First-principles data

Task: estimate the ωB97M-V/C-PCM//B3LYP-D4 result for Si–O bond cleavage in Si(OSiH3)2(OH)-OSiH3 (SiO2 cluster model) by HF with HCl in aqueous solution (associative reaction path, 1 M etchant as a preformed complex, 3 added explicit waters) (remark: this method missed its lab check).
Answer: activation free energy at 25 °C (largest rise from the reactants or any earlier minimum) 68.8 kJ mol⁻¹ and log₁₀(k_TST/s⁻¹) per bond (25 °C, [preassociated etchant] = 1 M) 0.7

Task: estimate the PBE0-D3(BJ) on r2SCAN+rVV10 geometries result for one HF molecule in amorphous Si28B24N54C8H10 cell representing SiBCN with 8 at.% H (remark: not checked against measurements; the glass is a bond-switching model; for the intact gas, which may also react with the glass; may be too low, as a cell with no path isn't counted; in some cells the gas reacts beyond the saddle).
Answer: median permeation barrier over 3 cells (highest point on the lowest-barrier path through the glass, relative to the free gas) -0.09 eV and median diffusion activation energy ED (3 cells, maximum along the most favourable pathway through the glass, measured from the most stable site) 0.69 eV